Simulation summary

| compound | case | functional | remark | bond length C-H [Å] | bond length C-Si (to the surface) [Å] | height above the adsorbate-free surface's top heavy atom [Å] |
|---|---|---|---|---|---|---|
| bare (10-10) face of beta-Si3N4 | C atom (in CH3; bonded to 3 H, and to Si of the surface; one of 2 alike) of reacted InMe3 (split into CH3In (on N) and 2 × CH3 (on Si)), adsorption density 0.76 nm⁻² | r2SCAN+rVV10 | other products may be lower | 1.09 | 1.85 | 2.4 |